Simulation summary

* rhombohedral Cd$_2$Zn$_2$SeTe$_3$ [#160]: DFT-PBEsol lowest optical phonon at the zone centre (negative if imaginary) 24.20 cm⁻¹
* orthorhombic Sn$_2$Ge$_4$SiC [#42], ε_[001] = +0.8%, uniaxial: DFT-PBEsol density of states within about 0.2 eV of the Fermi level 0.054 states/eV per atom, energy relative to the unstrained cell 0.385 meV/atom, uniaxial stress, positive in tension 0.703 GPa